Computed values

Li2Zn3O4 (space group P-4m2) by DFT-r2SCAN → atomic volume 10.6 Å³/atom